Simulation summary

According to r²SCAN+rVV10, Pt<sub>2</sub>Se<sub>3</sub>S [P-3m1] (300 K) has a lattice thermal conductivity (a) of 48 W/(m K), a lattice thermal conductivity (b) of 48 W/(m K) and a lattice thermal conductivity (c) of 3.0 W/(m K). At the r²SCAN level, Na<sub>2</sub>SnTeO<sub>6</sub> [P2<sub>1</sub>/c] (600 K) shows a lattice thermal conductivity of 3.2 W/(m K), an isotopically pure lattice thermal conductivity of 3.2 W/(m K), a lattice thermal conductivity in 100 nm grains of 2.8 W/(m K), a lattice thermal diffusivity of 0.96 mm²/s, an isochoric heat capacity of 3.37 MJ/(m³ K) and a heat capacity weighted anharmonic linewidth percent of frequency of 4.5. At the r²SCAN level, ZnZrF<sub>6</sub> [R-3] (300 K) shows a lattice thermal conductivity (a) of 2.5 W/(m K), a lattice thermal conductivity (b) of 2.5 W/(m K) and a lattice thermal conductivity (c) of 3.4 W/(m K). At the r²SCAN+rVV10 level, HgZnSe2 [Pmn21] (at 300 K) shows a lattice thermal conductivity of 0.81 W/(m K), an isotopically pure lattice thermal conductivity of 0.81 W/(m K), a lattice thermal conductivity in 100 nm grains of 0.67 W/(m K), a lattice thermal diffusivity of 0.51 mm²/s, an isochoric heat capacity of 1.57 MJ/(m³ K) and a heat capacity weighted anharmonic linewidth percent of frequency of 5.4.